Calculated properties

When Nb3Rh [Pm-3n] is calculated with HSE12+SOC, the wavenumber of the lowest-lying optical phonon at the Brillouin zone centre (negative if imaginary) is 115.0 cm^-1. When ordered Ta$_{2.5}$Nb$_{0.5}$C$_{2}$ [P4/m] (at 1.5 GPa) is calculated with BEEF-vdW, the V/N is 12.1 Å^3/atom. When LiNbO3-type MgSiO$_{3}$ (at 3 GPa) is calculated with M06, the calculated smallest direct gap is 8.757 eV. Measurements on MgSiO3 (enstatite, Pbca) at ambient pressure find a band gap of 8.8 eV (300 K, normal-incidence specular reflectance). When MgRhPdZn [F$\bar{4}$3m] is calculated with LDA, the wavenumber of the lowest-lying optical phonon at the Brillouin zone centre (negative if imaginary) is 167.6 cm^-1. When SrAl [Pm$\bar{3}$m] is calculated with PBEsol (remark: doubtful), the DOS near E$_{F}$ (about ±0.2 eV) is 0.622 states/eV per atom and the average band velocity magnitude at E$_{F}$ is 6.414 10⁵ m/s. When IrPt4 [I4/m] (-1% uniaxial strain along [110]) is calculated with PBEsol, the DOS near E$_{F}$ (about ±0.2 eV) is 1.520 states/eV per atom, the strain energy per atom is 1.263 meV/atom and the σ$_{uniaxial}$ (tensile > 0) is -2.738 GPa. We ran EAM (force field) on Au$_{4}$Al$_{3}$ [I4/mmm] (remark: doubtful: it relaxed to a cell whose proportions differ from the given one's by over 8%) and found that its wavenumber of the lowest-lying optical phonon at the Brillouin zone centre (negative if imaginary) is 40.53 cm^-1. When Sr$_{2}$Ru$_{4}$Si$_{2}$AsP [Amm2] is calculated with r2SCAN, the DOS near E$_{F}$ (about ±0.2 eV) is 0.451 states/eV per atom.